Computed values

Q: What does LAK ΔSCF on r2SCAN geometries give for an O atom (neighbours Ga at 1.82 Å (which has 4 O), Ga at 1.85 Å (4 O), Zn at 1.94 Å (4 O)) in a-InGaZnO4 at a low density of 5.24 g/cm³ (defect-free quenched configuration #7) (remark: not checked against measurements; a learned potential made the glass)?
A: The O 1s core-level binding energy shift relative to the O average in the defect-free film is 0.51 eV.